Simulation summary

According to PET-OMat-S (machine-learned potential), a two-dimensional (2D) nanosheet of Mo₃Te₂Se₄ (remark: doubtful: the cell and its end members may not have kept one structure) has an enthalpy of mixing from the two-dimensional end members MoTe₂ and MoSe₂ of the same structure type of 5.778 meV/atom.

According to PBE, a two-dimensional (2D) nanosheet of Mo₃Te₄Se₂ (remark: doubtful: the cell and its end members may not have kept one structure) has an enthalpy of mixing from the two-dimensional end members MoTe₂ and MoSe₂ of the same structure type of 7.136 meV/atom.

At the Stillinger-Weber (force field) level, a two-dimensional (2D) nanosheet of Mo₃Te₅Se (remark: doubtful: the cell and its end members may not have kept one structure) shows an enthalpy of mixing from the two-dimensional end members MoTe₂ and MoSe₂ of the same structure type of 9.566 meV/atom.

At the PBE level, a two-dimensional (2D) nanosheet of MoTeSe (remark: doubtful: the cell and its end members may not have kept one structure) shows an enthalpy of mixing from the two-dimensional end members MoTe₂ and MoSe₂ of the same structure type of 10.69 meV/atom.

At the SCAN level, a two-dimensional (2D) nanosheet of Mo₃TeSe₅ (remark: doubtful: it includes the strain energy of another functional's geometry) shows an enthalpy of mixing from the two-dimensional end members MoTe₂ and MoSe₂ of the same structure type of 6.812 meV/atom.

According to PBE, a two-dimensional (2D) nanosheet of Mo₂TeSe₃ (remark: doubtful: it includes the strain energy of another functional's geometry) has an enthalpy of mixing from the two-dimensional end members MoTe₂ and MoSe₂ of the same structure type of -19.31 meV/atom.